Calculations on Rb$_5$SmO$_4$ (space group #59) with r²SCAN+rVV10 yield an average Bader volume of Rb of 27.6 Å³, an average Bader volume of Sm of 20.6 Å³ and an average Bader volume of O of 21.5 Å³. With r2SCAN, we obtain for V6Mo5Rh (space group Immm) an interband ε$_2$ at 3 eV of 25 and an interband ε$_2$ at 5 eV of 13. Calculations on V5Zn (space group Cmmm) with r2SCAN yield a 3d orbital population per V atom (occupied states) of 4.0, a barycentre of the filled part of the V 3d band referenced to the Fermi energy of -1.38 eV, a 3d orbital population per Zn atom (occupied states) of 9.9 and a barycentre of the filled part of the Zn 3d band referenced to the Fermi energy of -7.55 eV. Calculations on Ba2HgNpS6 (space group P21/c) with r²SCAN+rVV10 yield an E$_{form}$ of -1.54 eV/atom.